Compound, Space group, Case, Theory, Lattice thermal conductivity κ_L [W/m·K], κ_L (isotopically pure) [W/m·K], Lattice thermal conductivity of a polycrystal with 100 nm grains [W/m·K], Lattice thermal diffusivity [mm²/s], Constant-volume volumetric heat capacity ρc_v [MJ/(m³ K)], Mode-heat-capacity-weighted average anharmonic linewidth as a percentage of frequency
FrLiPo, P4/nmm, at 300 K, r²SCAN+rVV10, 0.83, 0.83, 0.66, 0.80, 1.04, 4.5